Computed values

r2SCAN+SOC gives Bi4ScMg2Ba2(001) (C2/m) (7.2 Å film) (remark: doubtful) an average DOS within approximately ±0.2 eV of the Fermi level of 0.371 states/eV per atom.